DFT results

## lanthanum–gold neutral-atom pair in isolation, lowest electronic state found, unrestricted calculation
scalar-relativistic r²SCAN results
net number of unpaired spins (1.5 Å apart): 2
net number of unpaired spins (1.6 Å apart): 2
net number of unpaired spins (1.8 Å apart): 2
net number of unpaired spins (2 Å apart): 2
net number of unpaired spins (2.2 Å apart): 2
net number of unpaired spins (2.4 Å apart): 2

## an isolated pair of neutral Br and Ag atoms, lowest electronic state found, spin-unrestricted
scalar-relativistic r²SCAN results
net number of unpaired spins (0.3 Å apart): 0.00
net number of unpaired spins (0.35 Å apart): 2
net number of unpaired spins (0.45 Å apart): 2
net number of unpaired spins (0.5 Å apart): 2
net number of unpaired spins (0.6 Å apart): 2
net number of unpaired spins (0.8 Å apart): 0.00

## phosphorus–xenon neutral-atom pair in isolation, lowest electronic state found, unrestricted calculation
scalar-relativistic r²SCAN results
net number of unpaired spins (1.2 Å apart): 1
net number of unpaired spins (1.3 Å apart): 1
net number of unpaired spins (1.4 Å apart): 1
net number of unpaired spins (1.5 Å apart): 1
net number of unpaired spins (1.6 Å apart): 1
net number of unpaired spins (1.8 Å apart): 1

## nitrogen–krypton neutral-atom pair in isolation, lowest electronic state found, unrestricted calculation
scalar-relativistic r²SCAN results
remark: spin-contaminated, so the true ground state's may differ
net number of unpaired spins (0.3 Å apart): 1
net number of unpaired spins (0.35 Å apart): 1

## an isolated pair of neutral Na and K atoms, lowest electronic state found, spin-unrestricted
scalar-relativistic r²SCAN results
net number of unpaired spins (0.125 Å apart): 0.00
net number of unpaired spins (0.15 Å apart): 0.00
net number of unpaired spins (0.2 Å apart): 0.00
net number of unpaired spins (0.25 Å apart): 0.00
net number of unpaired spins (0.3 Å apart): 0.00
net number of unpaired spins (0.35 Å apart): 2

## cobalt–nickel neutral-atom pair in isolation, lowest electronic state found, unrestricted calculation
scalar-relativistic r²SCAN results
net number of unpaired spins (0.35 Å apart): 1
net number of unpaired spins (0.4 Å apart): 3
net number of unpaired spins (0.45 Å apart): 1
net number of unpaired spins (0.5 Å apart): 3
net number of unpaired spins (0.6 Å apart): 3
net number of unpaired spins (0.7 Å apart): 3

## lithium–iron neutral-atom pair in isolation, lowest electronic state found, unrestricted calculation
scalar-relativistic r²SCAN results
net number of unpaired spins (1.3 Å apart): 3
net number of unpaired spins (1.4 Å apart): 3
net number of unpaired spins (1.5 Å apart): 3
net number of unpaired spins (1.6 Å apart): 3

## krypton–rhenium neutral-atom pair in isolation, lowest electronic state found, unrestricted calculation
scalar-relativistic r²SCAN results
net number of unpaired spins (0.35 Å apart): 1
net number of unpaired spins (0.4 Å apart): 1
net number of unpaired spins (0.45 Å apart): 1
net number of unpaired spins (0.5 Å apart): 1
net number of unpaired spins (0.6 Å apart): 1
net number of unpaired spins (0.7 Å apart): 1